triclinic Cu₄NiSi₂S₇ (P1, #1), (1-21)-oriented surface, terminated by 5 S (out of 7 S) over Cu₄NiSi₂, from the bulk band edges by DFT (r2SCAN) => EA 5.1 eV